Within LDA + Landauer transport, Co substituting for Ru at the Σ3 (112)[1-10] symmetric tilt grain boundary in CsCl-type RuAl (2.29 solute atoms per nm²) (remark: the same calculation in r2SCAN missed its lab check on pure metals' clean boundaries; what a magnetic solute adds depends strongly on the functional; the functionals differ on the solute's moment; may not be converged) is found to have a spin-resolved specific resistance (spin up) of 1.68 fΩ m² and a specific resistance, ↓ spin channel only of 1.37 fΩ m².